Simulation summary

According to RPBE//rev-vdW-DF2, the reaction Ir(C2H4)2(acac)* + O* → Ir(CH3C(O)CC(CH3)O)(C2H4)2* + OH* on Ir(211) precovered with 7.7 O per nm² (1.82 nm² cell, acac: acetylacetonate) (remark: the barrier may be too high, as the path starts above the reactants' lowest state) has an E_TS − E_IS, with the reactants adsorbed separately as the initial state of 3.50 eV.